Calculated properties

r2SCAN+U gives Ni1 O6 Te1 Ti1 (P-31c) a mean free path at which the normalized cumulative κph reaches 0.5 at 300 K in r²SCAN+U BTE calculations of 38.6 nm and a 4-phonon to total scattering rate ratio τ_4ph⁻¹/τ_tot⁻¹ for heat-carrying modes (phonon BTE, r2SCAN+U, 300 K) of 6.1 %.
r2SCAN+U gives Co1 O6 Te1 Zn2 (C2/c) a mean free path at which the normalized cumulative κph reaches 0.5 at 300 K in r²SCAN+U BTE calculations of 115.5 nm and a 4-phonon to total scattering rate ratio τ_4ph⁻¹/τ_tot⁻¹ for heat-carrying modes (phonon BTE, r2SCAN+U, 300 K) of 5.2 %.
r2SCAN+U predicts that monoclinic Gd2MoO6 has a mean free path at which the normalized cumulative κph reaches 0.5 at 300 K in r²SCAN+U BTE calculations of 25.8 nm, a 4-phonon to total scattering rate ratio τ_4ph⁻¹/τ_tot⁻¹ for heat-carrying modes (phonon BTE, r2SCAN+U, 300 K) of 4.6 % and a proportion of r2SCAN+U κ_lat remaining with grain-boundary scattering in 50 nm grains at 300 K of 70.3 %.
r2SCAN+U gives MnTiO3 (R3c) a mean free path at which the normalized cumulative κph reaches 0.5 at 300 K in r²SCAN+U BTE calculations of 39.4 nm, a 4-phonon to total scattering rate ratio τ_4ph⁻¹/τ_tot⁻¹ for heat-carrying modes (phonon BTE, r2SCAN+U, 300 K) of 5.5 % and a Δκ_lat/κ_lat on full isotopic enrichment of every element (r2SCAN+U, 300 K) of 0.17 %.
r2SCAN+U predicts that Ag2 Mn1 O8 Ra1 V2 (P-3) has a mean free path at which the normalized cumulative κph reaches 0.5 at 300 K in r²SCAN+U BTE calculations of 6.7 nm and a 4-phonon to total scattering rate ratio τ_4ph⁻¹/τ_tot⁻¹ for heat-carrying modes (phonon BTE, r2SCAN+U, 300 K) of 31.9 %.
r2SCAN+U gives Cu1 O8 Sb2 Sr2 (C2/m) a mean free path at which the normalized cumulative κph reaches 0.5 at 300 K in r²SCAN+U BTE calculations of 44.6 nm and a 4-phonon to total scattering rate ratio τ_4ph⁻¹/τ_tot⁻¹ for heat-carrying modes (phonon BTE, r2SCAN+U, 300 K) of 3.0 %.
r2SCAN+U gives Mo1 O6 Y3 (R-3) a mean free path at which the normalized cumulative κph reaches 0.5 at 300 K in r²SCAN+U BTE calculations of 109.7 nm, a 4-phonon to total scattering rate ratio τ_4ph⁻¹/τ_tot⁻¹ for heat-carrying modes (phonon BTE, r2SCAN+U, 300 K) of 2.1 % and a Δκ_lat/κ_lat on full isotopic enrichment of every element (r2SCAN+U, 300 K) of 0.67 %.
r2SCAN+U gives La2 Ni2 O5 (C2/c) a mean free path at which the normalized cumulative κph reaches 0.5 at 300 K in r²SCAN+U BTE calculations of 20.0 nm, a 4-phonon to total scattering rate ratio τ_4ph⁻¹/τ_tot⁻¹ for heat-carrying modes (phonon BTE, r2SCAN+U, 300 K) of 9.6 % and a proportion of r2SCAN+U κ_lat remaining with grain-boundary scattering in 50 nm grains at 300 K of 70.4 %.
r2SCAN+U predicts that As2 Ba1 Mn2 O9 (C2) has a mean free path at which the normalized cumulative κph reaches 0.5 at 300 K in r²SCAN+U BTE calculations of 21.4 nm and a 4-phonon to total scattering rate ratio τ_4ph⁻¹/τ_tot⁻¹ for heat-carrying modes (phonon BTE, r2SCAN+U, 300 K) of 7.2 %.
r2SCAN+U predicts that spinel magnesium chromite has a mean free path at which the normalized cumulative κph reaches 0.5 at 300 K in r²SCAN+U BTE calculations of 249.6 nm and a 4-phonon to total scattering rate ratio τ_4ph⁻¹/τ_tot⁻¹ for heat-carrying modes (phonon BTE, r2SCAN+U, 300 K) of 3.0 %.
r2SCAN+U predicts that lithium nickel vanadate (Imma) has a mean free path at which the normalized cumulative κph reaches 0.5 at 300 K in r²SCAN+U BTE calculations of 34.0 nm and a 4-phonon to total scattering rate ratio τ_4ph⁻¹/τ_tot⁻¹ for heat-carrying modes (phonon BTE, r2SCAN+U, 300 K) of 6.0 %.
r2SCAN+U predicts that NiAs2O4 (P42/mbc) has a mean free path at which the normalized cumulative κph reaches 0.5 at 300 K in r²SCAN+U BTE calculations of 51.8 nm and a 4-phonon to total scattering rate ratio τ_4ph⁻¹/τ_tot⁻¹ for heat-carrying modes (phonon BTE, r2SCAN+U, 300 K) of 13.0 %.
r2SCAN+U gives CaMn2O4 (Pbcm) a mean free path at which the normalized cumulative κph reaches 0.5 at 300 K in r²SCAN+U BTE calculations of 23.7 nm and a 4-phonon to total scattering rate ratio τ_4ph⁻¹/τ_tot⁻¹ for heat-carrying modes (phonon BTE, r2SCAN+U, 300 K) of 11.1 %.
r2SCAN+U gives RaMn2O(AsO4)2 (C2) a mean free path at which the normalized cumulative κph reaches 0.5 at 300 K in r²SCAN+U BTE calculations of 24.0 nm and a 4-phonon to total scattering rate ratio τ_4ph⁻¹/τ_tot⁻¹ for heat-carrying modes (phonon BTE, r2SCAN+U, 300 K) of 7.3 %.
r2SCAN+U gives SrMgV(PO4)2 (P-1) a mean free path at which the normalized cumulative κph reaches 0.5 at 300 K in r²SCAN+U BTE calculations of 24.6 nm and a 4-phonon to total scattering rate ratio τ_4ph⁻¹/τ_tot⁻¹ for heat-carrying modes (phonon BTE, r2SCAN+U, 300 K) of 10.9 %.
r2SCAN+U predicts that SrZnCo(PO4)2 (P-1) has a mean free path at which the normalized cumulative κph reaches 0.5 at 300 K in r²SCAN+U BTE calculations of 26.7 nm and a 4-phonon to total scattering rate ratio τ_4ph⁻¹/τ_tot⁻¹ for heat-carrying modes (phonon BTE, r2SCAN+U, 300 K) of 8.3 %.
r2SCAN+U gives double perovskite Ba2NiMoO6 a mean free path at which the normalized cumulative κph reaches 0.5 at 300 K in r²SCAN+U BTE calculations of 32.1 nm and a 4-phonon to total scattering rate ratio τ_4ph⁻¹/τ_tot⁻¹ for heat-carrying modes (phonon BTE, r2SCAN+U, 300 K) of 7.1 %.
r2SCAN+U gives B6 La1 Mn1 O18 Sr6 (P-1) a mean free path at which the normalized cumulative κph reaches 0.5 at 300 K in r²SCAN+U BTE calculations of 12.8 nm and a 4-phonon to total scattering rate ratio τ_4ph⁻¹/τ_tot⁻¹ for heat-carrying modes (phonon BTE, r2SCAN+U, 300 K) of 13.0 %.
r2SCAN+U predicts that alpha-manganese(IV) oxide has a mean free path at which the normalized cumulative κph reaches 0.5 at 300 K in r²SCAN+U BTE calculations of 139.4 nm, a 4-phonon to total scattering rate ratio τ_4ph⁻¹/τ_tot⁻¹ for heat-carrying modes (phonon BTE, r2SCAN+U, 300 K) of 3.3 % and a Δκ_lat/κ_lat on full isotopic enrichment of every element (r2SCAN+U, 300 K) of 0.1 %.
r2SCAN+U predicts that SrBiMnFeO6 (R3) has a mean free path at which the normalized cumulative κph reaches 0.5 at 300 K in r²SCAN+U BTE calculations of 56.0 nm and a 4-phonon to total scattering rate ratio τ_4ph⁻¹/τ_tot⁻¹ for heat-carrying modes (phonon BTE, r2SCAN+U, 300 K) of 10.7 %.
r2SCAN+U predicts that As2 Co1 O6 (P-31m) has a mean free path at which the normalized cumulative κph reaches 0.5 at 300 K in r²SCAN+U BTE calculations of 49.7 nm, a 4-phonon to total scattering rate ratio τ_4ph⁻¹/τ_tot⁻¹ for heat-carrying modes (phonon BTE, r2SCAN+U, 300 K) of 4.3 % and a Δκ_lat/κ_lat on full isotopic enrichment of every element (r2SCAN+U, 300 K) of 0.12 %.
r2SCAN+U predicts that Cr2 Cu5 O10 (P-1) has a mean free path at which the normalized cumulative κph reaches 0.5 at 300 K in r²SCAN+U BTE calculations of 31.0 nm and a 4-phonon to total scattering rate ratio τ_4ph⁻¹/τ_tot⁻¹ for heat-carrying modes (phonon BTE, r2SCAN+U, 300 K) of 19.0 %.
r2SCAN+U predicts that Ni2MnTi3(PO4)6 (R3) has a mean free path at which the normalized cumulative κph reaches 0.5 at 300 K in r²SCAN+U BTE calculations of 38.9 nm and a 4-phonon to total scattering rate ratio τ_4ph⁻¹/τ_tot⁻¹ for heat-carrying modes (phonon BTE, r2SCAN+U, 300 K) of 13.1 %.
r2SCAN+U predicts that La4 Mg1 Mo2 O12 (P-1) has a mean free path at which the normalized cumulative κph reaches 0.5 at 300 K in r²SCAN+U BTE calculations of 36.1 nm, a 4-phonon to total scattering rate ratio τ_4ph⁻¹/τ_tot⁻¹ for heat-carrying modes (phonon BTE, r2SCAN+U, 300 K) of 5.9 % and a proportion of r2SCAN+U κ_lat remaining with grain-boundary scattering in 50 nm grains at 300 K of 66 %.